c-silicon, Zr_i center, charge 0, spin 1, about C3v symmetry, nucleus: Zr with 10 Si at 2.48 to 2.83 Å, part of the defect and with the most spin by r2SCAN on HSE06 geometries (remark: hardly checked against measurements for such a metal; the ground state is unsure; not fully relaxed; much of the isotropic part may be the PAW potential's error; the isotropic part is numerically unsure by about 3 MHz; the orbital term is left out, and may be large; the isotropic part lacks core polarization; in a test radical the isotropic part was over 25% off the all-electron value) → isotropic ⁹¹Zr hyperfine coupling a 4.01 MHz
gas-phase dissociative ionization e⁻ + Me2C=CH2 → CH3CCH2⁺ + CH3 + 2 e⁻, parent molecule: isobutene by CCSD(T)//ωB97X-D3(BJ) → thermochemical threshold energy at 0 K 11.76 eV
zinc-blende GeSi, Bi_Si center, ordered approximant, net defect charge +1 e, e-ph scattering omitted by HSE06 (partly with r2SCAN force constants) + T-matrix and Boltzmann transport (remark: the same calculation in r2SCAN missed its lab check on dopants that give free carriers; from a small supercell, whose images affect the defect strongly; the real, disordered material conducts heat much less well) → threshold defect concentration (lowering the lattice thermal conductivity at 300 K by 10%) 6.6e+17 cm⁻³, threshold defect concentration (lowering the lattice thermal conductivity at 300 K by 50%) 2.7e+19 cm⁻³
silylation channel of the gas-phase GeCl4 + SiH2Cl2 reaction leading to GeCl3SiHCl2 + HCl by CCSD(T)//ωB97X-D3(BJ) (remark: not checked against measurements; its basis overbinds saddles with such heavy atoms, so the barrier is probably too low) → activation enthalpy at 298 K (from separated reactants, singlet path) 261.7 kJ/mol
iridium monosilicide(2 0 1) surface (Pnma), outer planes as cut: Ir/IrSi/IrSi/Ir at depths of 0.0/0.2/1.2/1.5 Å, axes: 5.6 × 3.3 × 6.3 Å by RPBE//rev-vdW-DF2 (remark: not checked against measurements) → surface energy (at mid-range chemical potentials) 2.40 J/m2
reaction Ta(N(CH3)2)(NH)* → Ta(HN(CH3)2)N* on N-terminated ε-TaN(10-11) by optB88-vdW//rev-vdW-DF2 (remark: the same calculation in rev-vdW-DF2 missed its lab check) → activation barrier from the adsorbed reactant 1.77 eV
F at the hcp Ru Σ7 (21-30)[0001] symmetric tilt GB, solute concentration at the boundary of 1 atom/0.61 nm² by PBEsol (remark: only its sign in r2SCAN was checked against measurements; the host has moments that may be an artifact) → Rice-Wang change in the work of separation per solute atom (negative if embrittling) (solute at its most stable site on either fracture surface) -3.74 eV
gaseous RhOF⁻, quartet, anion of: fluorooxorhodium by ωB97X-D3(BJ) → zero-point energy 0.102 eV
bare TiN(100), reaction MoCl5 → MoCl4* + Cl* at a full inhibitor layer of benzotriazole (bound by benzotriazole → C6H4N3* + ½ H2; 5.0 per nm²), less one molecule per cell,, 1.78 nm² cell, gas at 10 Pa by transition-state theory on r2SCAN+rVV10 (remark: not checked against measurements; from a constrained structure, not a true saddle; its electronic state is in doubt; the adsorbed precursor is ionized, so this holds only at about one per cell; the rate leaves out the wait in a deeper state, so may be far too fast; the top may be a constrained point on the way into the layer; with estimated vibrations) → log10 of the prefactor of the reaction from the adsorbed state in s⁻¹ (400 °C) 12.2, log10 of the rate constant of the reaction from the adsorbed state in s⁻¹ (400 °C) 1.9
β-Si3N4(0001) with surface densities of 6.0 nm⁻² for NH2 and 6.0 nm⁻² for NH, band of the scissor of CH2 bonded to two C (one mode per cell) at the reacting site after the step N-H* + Si(nPr)Cl3 → N-Si(nPr)Cl2* + HCl, 1.5 nm² surface cell by PBEsol (remark: such values missed their lab check in r2SCAN+rVV10; the product may have lower forms) → harmonic wavenumber 1412 cm-1
stack of SiO2 on the polar faces of 4H-SiC (model 3), interface 1, the Si face, (0001), of 4H-SiC against SiO2 by HSE06 (remark: one small model of the interface; this method missed its lab check) → valence band offset (VBM of 4H-SiC less that of amorphous SiO2) 2.53 eV, conduction band offset (CBM of amorphous SiO2 less that of 4H-SiC) 1.81 eV
one Rh atom on free-standing monolayer h-BN with a six-atom hole (one ring) whose 6 rim atoms each carry one H by HSE06+rVV10 on r2SCAN+rVV10 geometries (remark: not checked against measurements; a trap on the path costs more to leave; leaving the opening costs more) → barrier to pass through the sheet from where it lands 0.28 eV
gaseous Si(OMe)2(OiPr)⁺, singlet, cation of: isopropoxodimethoxosilicon by ωB97X-D3(BJ) → zero-point energy 5.095 eV
gaseous IrO2I, name: iododioxoiridium by ωB97M-V without VV10//ωB97X-D3(BJ) (remark: not checked against measurements) → mean static electronic polarizability 11.3 Å³
zirconium dioxide (Pca21), N_O center, substitutional site 4a, first coordination shell 3 × Zr and 1 × O, average site-to-neighbour distance 2.23 Å by r2SCAN with HSE06 band edges (remark: such peaks were too low in GaN; this method missed its lab check on levels) → emission peak if radiative (electron capture at charge 0) 2.27 eV
amorphous GaZnO_x (Ga/Zn = 5/1), O atom (bonded to 3 Ga; 2.83 Å from the defect) at interstitial H (charge -1; as a hydroxyl; nearest metals Zn at 2.4 Å, Ga at 2.4 Å, Ga at 2.9 Å, Ga at 3.1 Å and Ga at 3.6 Å) by r2SCAN (remark: not checked against measurements; a learned potential made the glass; metals trap two of the electrons, and in HSE06 such forms are almost never as stable as charge +1; includes a lasting rearrangement of the glass; without the cell's charged background, about 0.2 eV higher per unit of positive charge; with the core hole its sign may differ) → initial-state O 1s binding-energy shift (relative to its element's mean in the defect-free film) -0.04 eV, initial-state O 1s binding-energy shift (relative to the same atom without the defect) 0.00 eV
calcium-doped tetragonal ZrO2 (space group P42/nmc) with Ca on 3.12% of its cation sites and compensating vacancies on 1.56% of its O sites, in-plane lattice fixed to the polar phase's (001) plane at -1% biaxial strain, most stable orientation of this phase, one Zr31CaO63 special quasirandom structure by r2SCAN+rVV10 (remark: not checked against measurements) → mean optical permittivity 5.03
loss of one H atom from adsorbed CH3CH2CHC to the Al/Sc-terminated Al3Sc(111) surface, leaving CH3CHCHC* and H* by harmonic transition-state theory on r2SCAN+rVV10//rev-vdW-DF2 (remark: the same calculation in rev-vdW-DF2 missed its lab check on barriers) → log10 of the forward rate constant in s⁻¹ (200 °C) 6.7, log10 of the forward rate constant in s⁻¹ (300 °C) 7.7, log10 of the forward rate constant in s⁻¹ (400 °C) 8.4, log10 of the backward rate constant in s⁻¹ (300 °C, per site at unit coverages) 8.9
dissociation of gaseous RhF2(OH) into RhF2 and OH by B2GP-PLYP-D3(BJ)//ωB97X-D3(BJ) (remark: not checked against measurements) → bond dissociation energy at 0 K 2.01 eV
t-Hf0.5Zr0.5O2 (space group P42/nmc) co-doped with 6.25% Al and 6.25% Sc on cation sites plus 3.12% compensating V_O per O site, fully relaxed, single Hf14Zr14Al2Sc2O62 SQS by r2SCAN+rVV10 (remark: not checked against measurements; the tetragonal cell is distorted, and is tetragonal only on average) → computed band gap (counting any defect levels) 4.47 eV
wurtzite Al0.75Sc0.25N alloyed with B at 8.33% of the cation sites, uniform switching path through layered-hexagonal, (0001) film, ε_biax = -2%, one quasirandom Al32Sc12B4N48 cell by r2SCAN+rVV10 → volume per cation site (at the transition state) 20.04 Å³, c/a ratio (at the transition state) 1.492, computed band gap (at the transition state) 2.39 eV
polar dissociation of an isolated TiClBr2 molecule to TiBr2⁺ and Cl⁻ by electron impact by ωB97M-V//ωB97X-D3(BJ) (remark: not checked against measurements) → thermochemical threshold energy at 0 K 8.83 eV
Ge DB backed by three Ge atoms near the Ge(001)/GeO2 interface, 1.5 Å into the Ge from interface 2, total charge 0, reaction: Ge• + HF → Ge-F + H by r2SCAN (remark: one path at one site in one model; the released atom ends up bonded, not free; more than one step, with one saddle converged; the reactants have a lower arrangement; not checked against measurements) → forward barrier 1.15 eV
Zn at the Σ17 (410)[001] symmetric tilt grain boundary in fcc Cu, substituting for Cu, 1.26 solute atoms per nm² by LAK + Landauer transport (remark: the same calculation in r2SCAN missed its lab check on pure metals' clean boundaries; may not be converged) → specific resistance added to the clean boundary's -0.010 fΩ m², specific resistance 0.123 fΩ m², mean electron reflection probability 12.3 %, Landauer conductance per area 0.9935 ×10¹⁵ S/m²
Cu substituting for Si at the (112)[1-10] symmetric tilt grain boundary in C11b MoSi2, one solute atom per 0.82 nm² by RPBE (remark: not checked against measurements) → segregation energy from a substitutional site in bulk MoSi2 (negative if bound) (most stable site) -0.55 eV
gas-phase dissociation Zn(EtCp)2 → Zn(EtCp) + EtCp by r2SCAN-D4//ωB97X-D3(BJ) (remark: not checked against measurements) → bond dissociation energy at 0 K 2.38 eV
freestanding HfO2 membrane with (011) faces and 8 cation layers, derived from the polar oIII polymorph (Pca2_1), c-axis polarization, 3 H2O added to each side of the slab, in-plane cell area 37 Å² by r2SCAN+rVV10 (remark: not checked against measurements; sensitive to the arrangement of H; the k-mesh can miss a band edge) → electron affinity (from the bulk band edge, polarization's positive face) 0.42 eV, electron affinity (from the bulk band edge, polarization's negative face) 2.92 eV
gas-phase reaction Ti(tBu)Cl3 → TiHCl3 + Me2C=CH2 by ωB97M-V//PBE0-D3(BJ) (remark: not checked against measurements) → reaction enthalpy at 298 K 130.1 kJ/mol, Gibbs energy of reaction at 298 K and 1 bar 79 kJ/mol, Gibbs energy of reaction at 500 K and 1 bar 43 kJ/mol, Gibbs energy of reaction at 700 K and 1 bar 7 kJ/mol
gas-phase reaction PCl3 → PCl2 + Cl by ωB97M-V//PBE0-D3(BJ) (remark: may be wrong, to judge by measurements) → bond dissociation enthalpy at 298 K 324.3 kJ/mol, Gibbs energy of reaction at 298 K and 1 bar 282 kJ/mol, Gibbs energy of reaction at 500 K and 1 bar 254 kJ/mol, Gibbs energy of reaction at 700 K and 1 bar 226 kJ/mol
organosilicate glass (SiCOH) with 25% of its bridges as Si-CH2-Si (Si32C16O48H32 model), one Ar atom by r2SCAN+rVV10 (remark: not checked against measurements; the glass is a bond-switching model) → barrier to permeation (highest point of the easiest path through the glass, relative to the free gas, median over 5 cells) 0.62 eV, barrier to permeation with zero-point energy (highest point of the easiest path through the glass, relative to the free gas, median over 5 cells) 0.64 eV, barrier to diffusion (highest point of the easiest path through the glass, relative to the lowest site, median over 5 cells) 0.86 eV, barrier to diffusion with zero-point energy (highest point of the easiest path through the glass, relative to the lowest site, median over 5 cells) 0.87 eV
an isolated pair of neutral In and I atoms, lowest electronic state found, relative to the separate atoms by scalar-relativistic ωB97M-V (remark: not checked against measurements) → interaction energy (2.4 Å apart) -2.847 eV
amorphous InGaZnO4, O atom (bonded to 1 In, 1 Ga and 1 Zn; 2.89 Å from the defect) at interstitial H (charge +1; as a hydroxyl; nearest metals Ga at 2.3 Å, Ga at 2.4 Å, Zn at 2.6 Å, Zn at 2.6 Å and Ga at 2.9 Å) by r2SCAN (remark: such values missed their lab check; a learned potential made the glass) → quadrupole coupling C_Q of ¹⁷O 4.74 MHz, field-gradient asymmetry η 0.86